At the hybrid DFT (HSE06) level, Ga substituting for Sb in Hf4SbAs2P (space group P-6m2) (1 in 4) (remark: doubtful) shows a substitutional energy of 0.99 eV.

According to PET-MAD-S 1.6 (machine-learned potential), the (110) surface of Zr2VN2 (space group C2/m) (12.3 Å film) has a surface energy per unit area of 2.60 J/m².

At the mBEEF level, a Pb atom occupying a Bi lattice site (site 2 of 3) in ordered Ba0.5Sr0.5MgBi2 (space group I4mm, tetragonal) (site fraction 1/20) (remark: doubtful: it includes the strain energy of another functional's geometry) shows a substitutional energy of 0.85 eV.

At the PET-OMat-S (machine-learned potential) level, BaO3 (010) (space group Aea2, orthorhombic) (14.3-Å-thick slab) shows a surface energy per unit area of 0.36 J/m².

According to r2SCAN+D3(BJ), a sheet of HfTiV2Se8 (space group C2/m) (1 layer) has an average nearest-neighbor distance of 2.540 Å, a z_max − z_min of the atomic positions of 3.201 Å, a cell length a of 3.519 Å and a cell parameter along the b axis of 12.24 Å.

According to PBEsol+D3, a neutral P-on-Ga antisite (next to 3 As and 1 P) in Ga2Al5PAs6 (space group Cm, monoclinic) (28-atom cell, chemical potentials of the pure elements) (remark: doubtful: it includes the strain energy of another functional's geometry) has an E_form of 2.27 eV.

According to DD-RSH-CAM, KInAs (space group P-1, triclinic) has a computed E_gap of 0.90 eV.

At the DFT (PBEsol) level, a neutral Mn interstitial in Cs2Mn3Se4 (space group Ibam) (36-atom cell, from the pure elements) (remark: not the ground state; doubtful: it relaxed to a cell whose proportions differ from the given one's by over 8%) shows an E_form of 1.05 eV.

According to DFT (r2SCAN), an I atom occupying a Te lattice site in Pd5Ag2Te (space group I4mm, tetragonal) (site fraction 1/4) has a cell length a of 6.702 Å, a cell parameter along the c axis of 5.931 Å, an average nearest-neighbor distance at the 9-coordinate dopant site of 2.875 Å and a relative variation of the volume per atom of 0.490 %.

According to WC, a neutral Ti-on-Pd antisite in TiPdGe (space group P-6m2, hexagonal) (36-atom cell, chemical potentials of the pure elements) (remark: doubtful: it includes the strain energy of another functional's geometry) has an E_form of 1.15 eV.

At the r2SCAN+rVV10 level, CoPtCu3 (space group Cm) shows a computed E_gap of 0.00 eV.

According to PBEsol+DMFT, a P atom occupying an O lattice site (site 2 of 4) in monoclinic LaVO4 (site fraction 1/16) has a highest long-lived on-site d-electron moment in the paramagnetic (PM) phase of 0.876 μ_B and a largest instantaneous d-shell magnetic moment of 1.689 μ_B.

At the hybrid DFT (HSE06) level, Y3PSb2 (100) (space group I4/mmm, tetragonal) (10.5-Å-thick slab) (remark: doubtful) shows an electronic density of states near the Fermi level (within about 0.2 eV) of 0.225 states/eV per atom.

According to HSE12s, Fe3B (010) (space group Pnma, orthorhombic) (6.5-Å-thick slab) has an electronic density of states near the Fermi level (within about 0.2 eV) of 0.246 states/eV per atom, a spin polarization ratio near the Fermi energy of -29.52 % and a largest on-site spin moment of 3.188 μ_B.

According to DFT (PBEsol), Sc4TiIr5 (space group P4/mmm, tetragonal) has a cell length a of 3.082 Å and a cell parameter along the c axis of 16.77 Å.

At the MACE-MPA-0 (machine-learned potential) level, Mg3SSe2 (010) (space group Cc, monoclinic) (18.6-Å-thick slab) shows a surface energy per unit area of 0.50 J/m².

At the DFT (r2SCAN) level, a Co atom occupying a Fe lattice site in Sc2Fe3Ir (space group R-3m, rhombohedral) (site fraction 1/12) (remark: doubtful) shows a substitutional energy of -0.15 eV.

At the vdW-DF-cx level, Cu2SiS2Se (space group Imm2, orthorhombic) (remark: doubtful) shows a hole conductivity effective mass (directional harmonic mean) of 1.120 m0.

At the DFT (PBEsol) level, CuO2Br (11-20) (space group R-3m, rhombohedral) (4.7-Å-thick slab) shows an average nearest-neighbor distance of 1.894 Å, an extent of the slab's atomic coordinates along the surface normal of 3.174 Å and a minimum nearest-neighbour distance of 1.855 Å.

At the HSEsol level, a sheet of TlOCl (space group Pmmn) (3 layers) shows a computed smallest valence-to-conduction band gap at the same k-point of 2.386 eV.

At the HISS level, a neutral Sc-on-Ga antisite (site 2 of 3) in Sc6InGa5 (space group Immm) (24-atom cell) shows an electronic density of states near the Fermi level (within about 0.4 eV) of 0.507 states/eV per atom.

At the r2SCAN+D3(BJ)-ATM+SOC level, a neutral vacant Pt site (site 2 of 2) in ordered TiPtS1.5Se2.5 (space group Pm, monoclinic) (24-atom simulation cell) shows an electronic density of states near the Fermi level (within about 0.4 eV) of 0.313 states/eV per atom.

According to hybrid DFT (HSE06), a (001) surface slab of Nb2Cu (ca. 9 Å thick, outermost niobium exchanged for chromium) has an electronic density of states near the Fermi level (within about 0.2 eV) of 0.469 states/eV per atom, a spin polarization ratio near the Fermi energy of 20.36 % and a largest on-site spin moment of 3.368 μ_B.

According to DFT-LDA, the (11-20) surface of GaAlAs2 (space group P-3m1) (7.5 Å film) (remark: doubtful: it includes the strain energy of another functional's geometry) has a surface energy per unit area of 0.61 J/m².

According to r2SCAN+rVV10, NaLuO2 (space group R-3m, rhombohedral) has a cell volume per atom of 12.9 Å3/atom.

At the r2SCAN+rVV10 level, Cd2ZnSe3 (11-20) (space group P3m1, trigonal) (6.3-Å-thick slab) shows a conduction band minimum below the vacuum level of 3.92 eV.

According to DFT (r2SCAN), a Pd atom occupying an Au lattice site (site 3 of 3) in NiAu3 (space group I4/mmm, tetragonal) (8.33% Pd substitution) (remark: doubtful) has a total magnetization of the cell of 0.024 μ_B, a largest on-site spin moment of 0.829 μ_B and a spin polarization ratio near the Fermi energy of 1.13 %.

At the DFT-LDA level, the (001) surface of WAl (space group Fd-3m) (10.9 Å film) (remark: doubtful) shows an electronic density of states near the Fermi level (within about 0.2 eV) of 0.567 states/eV per atom.

At the DFT (r2SCAN) level, a Mo atom occupying a Nb lattice site in NbGe2 (space group P3_212, trigonal) (site fraction 1/9) shows an electronic density of states near the Fermi level (within about 0.4 eV) of 0.332 states/eV per atom.

According to DFT (r2SCAN), a neutral vacant C site (next to 3 Hf and 3 Zr) in ordered Hf1.5Zr0.5CSn (space group P3m1, trigonal) (32-atom simulation cell) has an electronic density of states near the Fermi level (within about 0.4 eV) of 0.410 states/eV per atom.

According to DFT (r2SCAN), Ga3NAsSb (space group Imm2, orthorhombic) has a cell length a of 3.748 Å, a cell parameter along the b axis of 3.911 Å, a cell parameter along the c axis of 16.46 Å, a crystal density of 5.780 g/cm^3, an average nearest-neighbor distance of 2.281 Å and a minimum nearest-neighbour distance of 2.094 Å.

At the hybrid DFT (HSE06) level, a Se atom occupying a Br lattice site in Rb3ScBr6 (space group R-3, rhombohedral) (site fraction 1/18) (remark: doubtful) shows a computed largest energy gap near the Fermi level of 1.934 eV.